Simulation summary

| formula | case | functional | remark | result |
|---|---|---|---|---|
| reaction Ru(EtCp)(dmpd)* → Ru(CH3C(CH2)CHC(CH2)CH2)(EtCp)* + H* on Ru(10-15) precovered with 5.9 NH per nm² | 1.69 nm² cell, dmpd: 2,4-dimethylpentadienyl | harmonic transition-state theory on r²SCAN+rVV10//rev-vdW-DF2 | the same calculation in rev-vdW-DF2 missed its lab check on clean surfaces' barriers; the layer rearranges into a higher form than its reference, and a lower one may exist; the barrier may be far too high, as the path may not begin at the reactant's lowest pose; the search may have missed a lower arrangement of the layer; may be too fast, as any rise to the separated fragments isn't counted | log₁₀ of the forward rate constant kf (s⁻¹) at 200 °C 0.1; log₁₀ of the forward rate constant kf (s⁻¹) at 300 °C 2.3; log₁₀ of the forward rate constant kf (s⁻¹) at 400 °C 3.8 |
| Rh(acac)(CO)2(ads) → Rh(CH3C(O)CHC(CH2)O)(CO)2(ads) + H(ads) on Rh(211) at a preadsorbed Al coverage of 5.6 nm⁻² | 1.78 nm² cell, acac: acetylacetonate | harmonic transition-state theory on RPBE//rev-vdW-DF2 | it may split as it lands; may be too fast, as any rise to the separated fragments isn't counted | log₁₀ of the forward rate constant kf (s⁻¹) at 200 °C -0.5; log₁₀ of the forward rate constant kf (s⁻¹) at 300 °C 1.8; log₁₀ of the forward rate constant kf (s⁻¹) at 400 °C 3.4 |
| dissociation of adsorbed Ir(acac)(CO)2 into Ir(acac)(CO)* and CO* on iridium(111) bearing a NH precoverage of 5.6 nm⁻² | 1.61 nm² cell, acac: acetylacetonate | harmonic transition-state theory on rev-vdW-DF2 | this method missed its lab check on clean surfaces' barriers; the layer has a lower arrangement that the search missed; the search may have missed a lower arrangement of the layer; may be too fast, as any rise to the separated fragments isn't counted | log₁₀ of the forward rate constant kf (s⁻¹) at 200 °C 5.3; log₁₀ of the forward rate constant kf (s⁻¹) at 300 °C 6.7; log₁₀ of the forward rate constant kf (s⁻¹) at 400 °C 7.7; log10(reaction probability per collision from the gas) at 300 °C, site blocking by the layer ignored 0.0 |
| bond-breaking step MoO2Cl2* → MoO2Cl* + chlorine adatom on molybdenum (321) with a preadsorbed CH3 density of 7.2 nm⁻² | A = 1.11 nm² | harmonic transition-state theory on rev-vdW-DF2 | this method missed its lab check on clean surfaces' barriers; the layer rearranges into a higher form than its reference, and a lower one may exist; the barrier may be too high, as the path starts above the reactants' lowest state; the search may have missed a lower arrangement of the layer; no saddle was found on the path; may be too fast, as any rise to the separated fragments isn't counted | log₁₀ of the forward rate constant kf (s⁻¹) at 200 °C 8.3; log₁₀ of the forward rate constant kf (s⁻¹) at 300 °C 9.3; log₁₀ of the forward rate constant kf (s⁻¹) at 400 °C 10.0 |